Simulation summary

crystal & symmetry & system & functional & remark & result \\
\hline
Sr4Ti3O10 & I4/mmm & Y substituting for Sr (9-fold site), 25% Y & DFT (r2SCAN) & doubtful: the result may have an error that comes from the set-up or the analysis & mean distance from the doped site to its 9 nearest neighbours 2.591 Å \\
Ruddlesden–Popper Ti₂Sr₃O₇ & No. 139 & Hf_Sr defect (9-fold site), doped with 16.7% hafnium & DFT (r2SCAN) & doubtful: a label or description may not fit the structure that was computed & mean distance from the doped site to its 9 nearest neighbours 2.466 Å \\
tetragonal In₄La₃Ge & No. 140 & Sn_In defect, 1 of 16 replaced & DFT (r2SCAN) & doubtful: the cells may differ in a second way, such as a distortion that only some of them made, so their differences needn't come from the stated change & mean distance from the doped site to its 9 nearest neighbours 3.291 Å \\
trigonal GaMg₂ & No. 159 & Si_Ga defect (9-fold site), 1 of 18 replaced & DFT-PBEsol & - & mean distance from the doped site to its 9 nearest neighbours 2.809 Å; change in volume per atom -0.215 % \\
trigonal palladium silicide & No. 157 & Ni_Si defect (site 2 of 2), 1 of 9 replaced & DFT-PBEsol & doubtful: the result may have an error that comes from the set-up or the analysis & mean distance from the doped site to its 9 nearest neighbours 2.602 Å \\
Ruddlesden-Popper ZrBa₂O₄ & No. 139 & Ta_Ba defect, 1 of 10 replaced & DFT (r2SCAN) & - & mean distance from the doped site to its 9 nearest neighbours 2.662 Å; change in volume per atom -0.776 % \\
K2AuMnBr6 & P-1 & Pb substituting for K, 1 in 6 & DFT-PBEsol & doubtful: the result may have an error that comes from the set-up or the analysis & mean distance from the doped site to its 9 nearest neighbours 3.322 Å \\